formula  system  functional  remark  electronic energy of the fourth transition state relative to the separated reactants (2 H transfers) [kJ/mol]  electronic energy of the fourth intermediate relative to the separated reactants (adduct) [kJ/mol]  electronic energy of the fifth transition state relative to the separated reactants (H transfer) [kJ/mol]  electronic energy of the fifth intermediate relative to the separated reactants (adduct) [kJ/mol]  electronic energy of the sixth transition state relative to the separated reactants (Ge-O breaks) [kJ/mol]  electronic energy of the product complex relative to the separated reactants [kJ/mol]
the aqueous cleavage of the Ge-O bond of GeF3-OSi(OH)3 (a cluster model of a silicate of Ge) by OH⁻  3 further explicit waters, etchant at 1 mol/L, associative path  ωB97M-V/SMD//B3LYP-D4  this method missed its lab check  -186.8  -191.6  -188.3  -202.2  -199.8  -217.1